Computed values

## MoSSe on WS2
r2SCAN+rVV10 with HSE06 band edges results
remark: this method failed a lab check: barrier for holes
ΔE$_{v}$ (WS$_{2}$ relative to MoSSe): -0.243 eV

## Ta$_{2}$Si contact on Si(111), with interfacial Mg
r2SCAN with HSE06 band edges results
remark: this method failed its lab check
n-type barrier height: 0.51 eV
p-type barrier height: 0.61 eV